Computed values

At the PBEsol level, rhombohedral Ag3LiS2 [R-3m] shows an elastic stiffness c44 of 3.90 GPa.
At the PET-OMAD-S (machine-learned potential) level, tetragonal Al5RhZr [P4/mmm] shows an elastic stiffness c44 of 68.58 GPa, a Poisson's ratio (Voigt–Reuss–Hill average) of 0.247, a polycrystalline longitudinal sound velocity of 6.504 km s⁻¹, a polycrystalline shear wave velocity of 3.768 km s⁻¹ and a θD^el of 487.7 K.
At the MACE-MPA-0 (machine-learned potential) level, rhombohedral NZr3 [R-3c] shows an elastic stiffness c44 of 60.04 GPa, a Poisson's ratio (Voigt–Reuss–Hill average) of 0.319, a polycrystalline longitudinal sound velocity of 5.646 km s⁻¹, a polycrystalline shear wave velocity of 2.913 km s⁻¹ and a θD^el of 369.1 K.
At the PBEsol level, TaPtAl [F-43m] shows an elastic stiffness c44 of 101.1 GPa, a Poisson's ratio (Voigt–Reuss–Hill average) of 0.305, a polycrystalline longitudinal sound velocity of 4.939 km s⁻¹, a polycrystalline shear wave velocity of 2.614 km s⁻¹ and a θD^el of 331.4 K.
According to PET-MAD-S 1.6 (machine-learned potential), rhombohedral Ga4InP2Sb3 [R3m] has an elastic stiffness c44 of 29.51 GPa, a Poisson's ratio (Voigt–Reuss–Hill average) of 0.257, a Vickers hardness (empirical model) of 4.928 GPa, a polycrystalline longitudinal sound velocity of 4.403 km s⁻¹, a polycrystalline shear wave velocity of 2.517 km s⁻¹ and a θD^el of 279.4 K.
According to PET-OMAD-S (machine-learned potential), tetragonal Ag4CaMg2 [I4/mmm] has an elastic stiffness c44 of 18.83 GPa, a Poisson's ratio (Voigt–Reuss–Hill average) of 0.320, a polycrystalline longitudinal sound velocity of 3.858 km s⁻¹, a polycrystalline shear wave velocity of 1.985 km s⁻¹ and a θD^el of 244.9 K.
According to PET-OMat-S (machine-learned potential), rhombohedral BiMgSbSn [R3m] has an elastic stiffness c44 of 8.40 GPa, a Poisson's ratio (Voigt–Reuss–Hill average) of 0.385, a polycrystalline longitudinal sound velocity of 2.734 km s⁻¹, a polycrystalline shear wave velocity of 1.185 km s⁻¹ and a θD^el of 119.2 K.
At the MACE-MPA-0 (machine-learned potential) level, tetragonal Ba3O6Ti2 [I4/mmm] shows an elastic stiffness c44 of 35.98 GPa, a Poisson's ratio (Voigt–Reuss–Hill average) of 0.248, a polycrystalline longitudinal sound velocity of 4.771 km s⁻¹, a polycrystalline shear wave velocity of 2.763 km s⁻¹ and a θD^el of 358.0 K.